DFT results

PET-MAD-S 1.6 (machine-learned potential) run on Cs2KLa3Te6 in C2/m finished: lowest optical-branch frequency at the BZ center (negative for an imaginary mode) = 43.58 cm^-1